* Si (silicon) (space group No. 227), ordered alloy formed by replacing 1 out of every 16 Si atoms with Se, cell formula Si15Se, SG F-43m, charge 0: DFT (r2SCAN) lattice constant a_avg expressed for the parent unit cell 5.464 Å, volume change per Se atom relative to the pure host 4.3 Å³
* AlN (aluminum nitride) (space group No. 186), ordered alloy formed by replacing 1 out of every 8 Al atoms with B, wurtzite, charge-neutral Al7BN8 supercell, space group P3m1: RPBE lattice constant a_avg expressed for the parent unit cell 3.086 Å, average lattice parameter c referred to the host unit cell 4.928 Å
* GaAs (gallium(III) arsenide) (space group No. 216), ordered alloy formed by replacing 1 out of every 8 Ga atoms with B, cell formula Ga7BAs8, SG F-43m, charge 0: DFT (r2SCAN) lattice constant a_avg expressed for the parent unit cell 5.567 Å, volume change per B atom relative to the pure host -19.6 Å³